NiZn0.238Sc0.762Sb in F-43m, random substitutional alloy by DFT (r2SCAN) -> mean separation between nearest-neighbor nickel and zinc atoms 2.58 angstrom, mean separation between nearest-neighbor nickel and scandium atoms 2.63 angstrom
Pd0.492Al0.508 in Fm-3m, random alloy by DFT (r2SCAN) -> average Pd–Pd nearest-neighbor distance 2.88 angstrom, mean separation between nearest-neighbor palladium and aluminum atoms 2.67 angstrom, average Al–Al nearest-neighbor distance 2.85 angstrom
CuIn0.875B0.125S2 in I-42d, random substitutional alloy by DFT (r2SCAN) -> mean separation between nearest-neighbor indium and sulfur atoms 2.48 angstrom, mean separation between nearest-neighbor boron and sulfur atoms 1.99 angstrom
BeS0.754Se0.246 in F-43m, random substitutional alloy by DFT (r2SCAN) -> mean separation between nearest-neighbor beryllium and sulfur atoms 2.12 angstrom, mean separation between nearest-neighbor beryllium and selenium atoms 2.20 angstrom